DFT results

Within DFT-PBEsol, Y2SbSe (space group R-3m) is found to have a lowest optical phonon at the zone centre (negative if imaginary) of 125.4 cm⁻¹.
Within PET-OMAD-S (machine-learned potential), rhombohedral NaGeP (space group R3m) is found to have a lowest optical phonon at the zone centre (negative if imaginary) of 108.8 cm⁻¹.
Within MACE-MPA-0 (machine-learned potential), monoclinic Ga3AlSb4 (space group Cm) is found to have a lowest optical phonon at the zone centre (negative if imaginary) of 35.31 cm⁻¹.
trigonal BaAl2ZrO6 (space group P-3m1) was studied in MACE-MPA-0 (machine-learned potential), where its lowest optical phonon at the zone centre (negative if imaginary) equals 69.20 cm⁻¹.
rhombohedral Cu3Pd (space group R-3m) was studied in PET-OMat-S (machine-learned potential), where its lowest optical phonon at the zone centre (negative if imaginary) equals -45.03 cm⁻¹.
triclinic CaMgTl2BrCl5 (space group P1) was studied in DFT-r2SCAN (remark: doubtful), where its lowest optical phonon at the zone centre (negative if imaginary) equals 19.56 cm⁻¹, its mean electronic relative permittivity equals 3.451 and its long-wavelength refractive index (mean over directions) equals 1.858.
Within DFT-PBEsol, Heusler TaNi2Al is found to have a lowest optical phonon at the zone centre (negative if imaginary) of 126.2 cm⁻¹.
Within DFT-PBEsol, tetragonal Sr2OTe (space group P4/nmm) is found to have a lowest optical phonon at the zone centre (negative if imaginary) of 47.72 cm⁻¹, a mean lattice thermal conductivity at 300 K of 3.944 W/(m K), a lattice thermal conductivity across the c axis at 300 K of 4.465 W/(m K), a lattice thermal conductivity along the c axis at 300 K of 2.902 W/(m K) and a mean lattice thermal conductivity at 300 K with a single isotope of each element of 3.992 W/(m K).
monoclinic PtMnSe4 (space group P2/m) was studied in rVV10 (remark: not the ground state), where its lowest optical phonon at the zone centre (negative if imaginary) equals 82.16 cm⁻¹.
Within DFT-HSE06, rhombohedral Nb2N (diniobium nitride) (space group R-3m) is found to have a lowest optical phonon at the zone centre (negative if imaginary) of 151.7 cm⁻¹.
Within DFT-PBEsol, orthorhombic TiV2Sn (space group Ama2) is found to have a lowest optical phonon at the zone centre (negative if imaginary) of 71.79 cm⁻¹.
Within PET-OMAD-S (machine-learned potential), tetragonal Nb2Co (space group I4/mcm) (-3% isotropic strain within the (110) plane) is found to have a lowest optical phonon at the zone centre (negative if imaginary) of 123.9 cm⁻¹.
Within DFT-PBEsol, rhombohedral Mg5SSeTe3 (space group R3m) (uniaxial strain ∥ [0001]: +0.8%) is found to have a lowest optical phonon at the zone centre (negative if imaginary) of 25.84 cm⁻¹, a mean electronic relative permittivity of 5.281, a long-wavelength refractive index (mean over directions) of 2.298 and a birefringence (extraordinary less ordinary index) of -0.006.
Within r²SCAN+D3(BJ), TiMo3S4Te4 (space group P3m1) (+0.5% uniaxial strain along [11-20]) is found to have a lowest optical phonon at the zone centre (negative if imaginary) of 16.00 cm⁻¹.
Within DFT-HSE06, rhombohedral RbTlPb2Cl6 (space group R3) is found to have a lowest optical phonon at the zone centre (negative if imaginary) of 36.59 cm⁻¹.
Within DFT-PBEsol, hexagonal NbRuSi (space group P-6m2) (+3% isotropic strain within the (10-10) plane) is found to have a lowest optical phonon at the zone centre (negative if imaginary) of 120.3 cm⁻¹.
Within DFT-PBEsol, cubic NaLaRuH6 (space group F-43m) is found to have a lowest optical phonon at the zone centre (negative if imaginary) of 157.8 cm⁻¹, a mean electronic relative permittivity of 5.547, a long-wavelength refractive index (mean over directions) of 2.355 and a birefringence (extraordinary less ordinary index) of 0.000.
Within DFT-PBEsol, rhombohedral CaBi2HfO6 (space group R3) (-2.4% isotropic strain within the (0001) plane) is found to have a lowest optical phonon at the zone centre (negative if imaginary) of 83.71 cm⁻¹.
cubic K2YO6I (space group Fm-3m) (under biaxial strain of +3% in the (001) plane, other dimensions fixed) was studied in DFT-PBEsol, where its lowest optical phonon at the zone centre (negative if imaginary) equals 107.5 cm⁻¹.
Within rVV10, rhombohedral Sc2CF2 (space group R-3m) (+1.5% isotropic strain within the (0001) plane) is found to have a lowest optical phonon at the zone centre (negative if imaginary) of 161.8 cm⁻¹.
Within DFT-r2SCAN, Ba5SrS2Se4 (space group C2/m) is found to have a lowest optical phonon at the zone centre (negative if imaginary) of 61.25 cm⁻¹.
tetragonal Rb5LiSOTe (space group P4mm) was studied in SevenNet-l3i5 (machine-learned potential), where its lowest optical phonon at the zone centre (negative if imaginary) equals 15.45 cm⁻¹.
monoclinic Ta3NbAl4 (space group Pm) was studied in MACE-MPA-0 (machine-learned potential), where its lowest optical phonon at the zone centre (negative if imaginary) equals 78.96 cm⁻¹.
Mn2As (space group P4/nmm) (+3% uniaxial strain along [100]) was studied in PET-OMat-S (machine-learned potential), where its lowest optical phonon at the zone centre (negative if imaginary) equals 53.98 cm⁻¹.
rhombohedral CsLi2BiBr6 (space group R-3) (under biaxial strain of +1% in the (10-10) plane, other dimensions fixed) was studied in DFT-r2SCAN, where its lowest optical phonon at the zone centre (negative if imaginary) equals 29.38 cm⁻¹, its mean electronic relative permittivity equals 2.988 and its long-wavelength refractive index (mean over directions) equals 1.729.
orthorhombic RhCu5 (space group Cmmm) (+1.8% shear, axes [100] and [001]) was studied in DFT-r2SCAN, where its lowest optical phonon at the zone centre (negative if imaginary) equals 143.8 cm⁻¹.
Within DFT-PBEsol, cubic YPt4Ag (space group F-43m) is found to have a lowest optical phonon at the zone centre (negative if imaginary) of 49.63 cm⁻¹.
Within PET-OMat-S (machine-learned potential), rhombohedral La2LuAlO6 (space group R-3) is found to have a lowest optical phonon at the zone centre (negative if imaginary) of 70.53 cm⁻¹.
Within r²SCAN+D3(BJ), monoclinic AlBr2 (space group C2/m) (remark: doubtful: it relaxed to a cell whose proportions differ from the given one's by over 8%) is found to have a lowest optical phonon at the zone centre (negative if imaginary) of 34.08 cm⁻¹.
Within DFT-r2SCAN, rhombohedral CsIrO2 (space group R-3m) is found to have a lowest optical phonon at the zone centre (negative if imaginary) of 71.02 cm⁻¹, a mean electronic relative permittivity of 6.540, a long-wavelength refractive index (mean over directions) of 2.557 and a birefringence (extraordinary less ordinary index) of -0.461.
monoclinic Tl2BaSn2Te4 (space group C2/m) was studied in DFT-r2SCAN, where its lowest optical phonon at the zone centre (negative if imaginary) equals 18.67 cm⁻¹.
rhombohedral Cd3Mg2S3Se2 (space group R3m) was studied in DFT-r2SCAN, where its lowest optical phonon at the zone centre (negative if imaginary) equals 29.37 cm⁻¹ and its lattice thermal conductivity across the c axis at 300 K equals 9.890 W/(m K).